MgAgBi (space group P4/nmm); PBEsol; density of states within about 0.4 eV of the Fermi level 0.241 states/eV per atom
SrCa3MgIn3 (space group R3m); r2SCAN; density of states within about 0.4 eV of the Fermi level 0.495 states/eV per atom; shear modulus (Hill average) 20.97 GPa; Young's modulus (Hill average) 52.01 GPa; energy of mixing from Sr4MgIn3 and Ca4MgIn3 in the R-3m structure 5.382 meV/atom; Poisson's ratio (Hill average) 0.240; longitudinal speed of sound in a polycrystal 3.921 km/s
A15 trimolybdenum silicide (space group Pm-3n), Na_Mo, 1/24 substitution; HSE12s; density of states within about 0.4 eV of the Fermi level 0.387 states/eV per atom
Ca2ZnNAs (space group P4/mmm), Sn_As, 1/6 substitution; HSE06; density of states within about 0.4 eV of the Fermi level 0.112 states/eV per atom
ZrTi2VN4 (space group F222), Va_V (q = 0), 32 atoms/cell; r2SCAN; density of states within about 0.4 eV of the Fermi level 0.361 states/eV per atom; spin polarisation near the Fermi level -3.68 %; net spin moment of the cell 1.464 μB; largest spin moment on one atom 1.711 μB
Ta4Nb4AsP7 (space group Cm); LDA; density of states within about 0.4 eV of the Fermi level 0.224 states/eV per atom
Pd3Ge (space group I4/mcm); r²SCAN+D3(BJ)-ATM; density of states within about 0.4 eV of the Fermi level 0.298 states/eV per atom
CaNbSn (space group I4/mmm); r2SCAN; density of states within about 0.4 eV of the Fermi level 0.602 states/eV per atom
Z phase (NbCrN); HSE06; density of states within about 0.4 eV of the Fermi level 0.297 states/eV per atom
Ti10Al3Sb3 (space group P-62m), Cd_Sb, 1/6 substitution; r2SCAN; density of states within about 0.4 eV of the Fermi level 0.804 states/eV per atom
Sc2Co2RhSn2 (space group Cm); r2SCAN; density of states within about 0.4 eV of the Fermi level 0.586 states/eV per atom; energy of mixing from Sc2Rh3Sn2 and Sc2Co3Sn2 in the R3m structure 13.13 meV/atom
Hf3P (space group I-4), Ti substituting for Hf (14-fold site), 8.33% Ti; HSE12; density of states within about 0.4 eV of the Fermi level 0.382 states/eV per atom
Mo5B2P (space group I4/mcm), Ta_Mo (site 3 of 3), dopant: Ta, 5%; SOGGA; density of states within about 0.4 eV of the Fermi level 0.632 states/eV per atom
Mn4CrO8 (space group C2/m); HSE06 (remark: not the ground state); density of states within about 0.4 eV of the Fermi level 0.006 states/eV per atom; largest spin moment on one atom 4.360 μB
In3NAsSb (space group Imm2); optPBE-vdW; density of states within about 0.4 eV of the Fermi level 0.222 states/eV per atom
hR24-tungsten triboride (space group R-3m), vanadium-on-W substitution, dopant: V, 12.5%; PBEsol; density of states within about 0.4 eV of the Fermi level 0.097 states/eV per atom